A (100) film of YMnFeGe2 (yttrium manganese iron germanide) (about 8 Å thick, with Re for the outermost Mn) was studied in DFT (PBEsol), where its computed bandgap energy equals 0.00 eV.
SnPtO4 (tin platinum oxide) (Cmmm) was studied in hybrid DFT (HSE06), where its computed bandgap energy equals 1.44 eV.
AgIn2PTe2 (I-4m2) was studied in DFT (PBEsol) (remark: doubtful: it relaxed to a cell whose proportions differ from the given one's by over 8%), where its computed bandgap energy equals 0.00 eV.
Within mTASK, cobaltite (CoAsS) is found to have a computed bandgap energy of 1.28 eV. In experiments on it, the band gap is 0.75 eV (cobaltite, 298 K).
A (110) slab of CrTi2Te4 (chromium titanium telluride) (C2/m) (3.6 Å film) was studied in DFT (r2SCAN), where its computed bandgap energy equals 0.23 eV.
Within hybrid DFT (HSE06), AgAuSnS2Te (Cc) is found to have a computed bandgap energy of 1.41 eV.
ScSbO4 (Cmmm) was studied in hybrid DFT (HSE06), where its computed bandgap energy equals 3.54 eV.
Cr2Rh3 (I4/mmm) was studied in r²SCAN-L, where its computed bandgap energy equals 0.00 eV.
A (110) slab of Mg2NbPd3 intermetallic (P4/mmm) (10.3 Å film) was studied in hybrid DFT (HSE06), where its computed bandgap energy equals 0.00 eV.
Within HSEsol, the (10-10) surface of SrIn5 (P6/mmm) (4.5 Å film) is found to have a computed bandgap energy of 0.00 eV.
Within GAM, a (11-20) slab of Ba4IrCuZn2 intermetallic (P-6m2) (4.4 Å film) is found to have a computed bandgap energy of 0.00 eV.
Within hybrid DFT (HSE06), Cu4In5Sn3 intermetallic (I-42m) is found to have a computed bandgap energy of 0.00 eV.
Within HISS, CaPtPdGa2 intermetallic (P4/nmm) is found to have a computed bandgap energy of 0.00 eV.
Within DFT (LDA), a sheet of TiVSnS6 (R3) (1 layer) is found to have a computed bandgap energy of 0.00 eV.
Within hybrid DFT (HSE06), LaPtGa2Al intermetallic (Imm2) is found to have a computed bandgap energy of 0.00 eV.
Ta3Ir intermetallic (Pm-3n) was studied in hybrid DFT (HSE06), where its computed bandgap energy equals 0.00 eV. In the lab, Ta3Ir (Pm-3n) shows a band gap of 0 eV (A15, a metal, no gap).
Within HISS, InSiTe3 (C2/m) is found to have a computed bandgap energy of 1.33 eV.
Within BLYP, the (111) surface of Ti2Rh6B (Fm-3m) (4.5 Å film) is found to have a computed bandgap energy of 0.00 eV.
The (100) surface of CaRhSb2 (P4/nmm) (10.8 Å film) was studied in hybrid DFT (HSE06), where its computed bandgap energy equals 0.00 eV.
Within DFT (LDA), the (0001) surface of Cu2Ni3Ge2 (R-3m) (12.3 Å film) is found to have a computed bandgap energy of 0.00 eV.
Within HSEsol, the ordered ZrSb0.5As0.25P0.25(11-20) surface (P-3m1) (9.6 Å film) is found to have a computed bandgap energy of 0.00 eV.
Within DFT (r2SCAN), a (100) slab of Sr2Pd2Al intermetallic (Fdd2) (10.2 Å film) is found to have a computed bandgap energy of 0.00 eV.
A (10-11) film of MgZr2 intermetallic (about 14 Å thick, with Cd for the outermost Mg) was studied in WC, where its computed bandgap energy equals 0.00 eV.
The (111) surface of Rb2ZrBr6 (Fm-3m) (12.3 Å film) was studied in evGW0@r²SCAN, where its computed bandgap energy equals 6.24 eV.
A (001) slab of NiCu3 intermetallic (Pmmn) (8.6 Å film) was studied in hybrid DFT (HSE06), where its computed bandgap energy equals 0.00 eV. Measurements on bulk Cu0.75Ni0.25 (alloy, Fm-3m) find a band gap of 0 eV (metallic, no gap).
ordered OsOBr0.5Cl1.5 (C2) was studied in DFT (LDA), where its computed bandgap energy equals 0.00 eV.
Within DFT (r2SCAN), the (10-10) surface of TaNiGa (P-62m) (10.9 Å film) is found to have a computed bandgap energy of 0.00 eV.
Cs2Rb2ZnBi2 (R-3m) was studied in hybrid DFT (HSE06), where its computed bandgap energy equals 0.86 eV.
PrPd2Si2 (praseodymium palladium silicide) (I4/mmm) was studied in hybrid DFT (HSE06) (remark: not the ground state), where its computed bandgap energy equals 0.00 eV.
Within hybrid DFT (HSE06), a (110) film of Zr5In3 (about 8 Å thick ({101} on the underlying tetragonal axes), with Al for the outermost In) is found to have a computed bandgap energy of 0.00 eV.
A sheet of PtSSe (C2/m) (4 layers) was studied in HSE06+D3, where its computed bandgap energy equals 1.07 eV.
SrMg6Al2 (P4/mmm) was studied in hybrid DFT (HSE06), where its computed bandgap energy equals 0.00 eV.